Task: estimate the DFT-LDA result for the 8-formula-unit SrTiO₃ perovskite supercell with 2 Ca substituted for Sr and 2 Zr for Ti (single SQS, relaxed to zero stress) (remark: not checked against measurements; the perovskite cell's tilts and polarity may come from its cation order).
Answer: E − 0.75 E(perovskite SrTiO₃) − 0.25 E(perovskite CaZrO₃) 118.7 meV per formula unit